* ordered WGe0.5Si1.5 (Amm2), -2.25% biaxial strain in the (001) plane, other dimensions held: GGA-PBE (remark: doubtful) electronic DOS in a window of about ±0.2 eV centered on the Fermi energy 0.118 states/eV per atom
* ordered Mg0.5Zn0.5O (P3m1), P3m1 order with 33% unlike pairs: LDA (remark: doubtful: it includes the strain energy of another functional's geometry) enthalpy of formation -2.18 eV/atom
* rubidium samarium nickel telluride RbSmNiTe3 (Cmcm): GGA-PBE (remark: 4f levels left out) calculated lowest unoccupied minus highest occupied band energy on the Brillouin-zone sampling grid (can exceed the band gap, 0 if smaller than 0.1 eV) 0.00 eV
* Mn-Co-Ni-Al compound MnCoNi4Al4 (P4mm), +3% biaxial strain in the (001) plane: LAK magnetic moment per atom 0.59 μ_B/atom
* MoReSn2S8 (P3m1): GGA-PBE calculated E_gap 0.00 eV
* rubidium manganese fluoride Rb3MnF6 (I4/mmm): MACE-MPA-0 (machine-learned potential) atomic volume 20.5 Å³/atom
* B2 HfPt (Pm-3m): PW91 electronic DOS in a window of about ±0.4 eV centered on the Fermi energy 0.846 states/eV per atom
* Ag5Pb2O6 (P-31m), -1.5% biaxial strain in the (11-20) plane, other dimensions held: PET-OMat-S (machine-learned potential) E(ε) − E(0) 4.941 meV atom⁻¹, avg. in-plane stress (+ = tension) -3.434 GPa